First-principles data

## orthorhombic IrAsS (Pca2₁), holes
r2SCAN+SOC results
Seebeck coefficient S at T = 600 K and doping concentration 1e+18 cm⁻³: 757 μV/K
Seebeck coefficient S at T = 600 K and doping concentration 1e+19 cm⁻³: 559 μV/K
Seebeck coefficient S at T = 600 K and doping concentration 1e+20 cm⁻³: 362 μV/K
Seebeck coefficient S at T = 600 K and doping concentration 1e+21 cm⁻³: 179 μV/K

## spinel ZnIn2O4 (Fd-3m), electrons
r2SCAN+SOC results
Seebeck coefficient S at T = 600 K and doping concentration 1e+18 cm⁻³: -388 μV/K
Seebeck coefficient S at T = 600 K and doping concentration 1e+19 cm⁻³: -200 μV/K
Seebeck coefficient S at T = 600 K and doping concentration 1e+20 cm⁻³: -64 μV/K

## orthorhombic ordered ZrSe₀.₅S₁.₅ (Pmn2₁), electrons
HSE06+SOC results
Seebeck coefficient S at T = 600 K and doping concentration 1e+18 cm⁻³: -720 μV/K
Seebeck coefficient S at T = 600 K and doping concentration 1e+19 cm⁻³: -522 μV/K
Seebeck coefficient S at T = 600 K and doping concentration 1e+20 cm⁻³: -327 μV/K
Seebeck coefficient S at T = 600 K and doping concentration 1e+21 cm⁻³: -148 μV/K

## tetragonal ordered MgSn₀.₅Si₀.₅N₂ (I4̄2m), holes
HSE06+SOC results
Seebeck coefficient S at T = 600 K and doping concentration 1e+18 cm⁻³: 692 μV/K
Seebeck coefficient S at T = 600 K and doping concentration 1e+19 cm⁻³: 494 μV/K
Seebeck coefficient S at T = 600 K and doping concentration 1e+20 cm⁻³: 296 μV/K
Seebeck coefficient S at T = 600 K and doping concentration 1e+21 cm⁻³: 106 μV/K